Calculated properties

Calculations on cubic CsPbCl3 (space group Pm-3m) (+1% uniaxial strain along [110]) with GLLB-SC yield a computed lowest direct bandgap of 3.555 eV.

Calculations on Mg3Cu4Sn (space group I4/mmm, No. 139) with r2SCAN+SOC yield a computed VBM–CBM gap of 0.00 eV.

With PET-OMat-S (machine-learned potential), we obtain for Ga6AsP5 (space group C222, No. 21) ([010] axis strained by +1.6%, remaining dimensions unchanged) an energy relative to the unstrained structure of 1.938 meV atom⁻¹ and a uniaxial stress σ (positive in tension) of 1.821 GPa.

With DFT (r2SCAN), we obtain for K6Fe2O5 (space group Cm) (+1.6% uniaxial strain along [001], other dimensions held) an electron effective mass of 0.94 m0.

With DFT (PBEsol), we obtain for Y2AuMg (space group Fm-3m, No. 225) (under biaxial strain of -2% in the (111) plane) a density of states N(E) averaged over approximately EF ± 0.2 eV of 0.855 states/eV per atom, a mean Fermi velocity ⟨vF⟩ of 3.332 10⁵ m/s, an energy relative to the unstrained structure of 6.905 meV atom⁻¹ and an avg. in-plane stress (+ = tension) of -2.507 GPa.

Calculations on MnFe4Pd2Ni (space group P4/mmm, No. 123) (under uniaxial strain of +2.4% in the [100] direction) with DFT (r2SCAN) yield a c of 14.39 Å, a crystal density of 8.690 g/cm³, an average nearest-neighbor distance of 2.603 Å, a d_min(Ni–first shell) of 2.515 Å, a longest Ni–neighbour distance in the first coordination sphere of 2.734 Å and a strain averaged over the two transverse directions of -0.679 %.

Calculations on Mn4FeNi3 (space group Pmmm, No. 47) with DFT (PBEsol) yield a longest Ni–neighbour distance in the first coordination sphere of 2.909 Å.

Calculations on V3MoC4 (space group P4/mmm, No. 123) with HSEsol (remark: doubtful) yield a C33 of 789.9 GPa.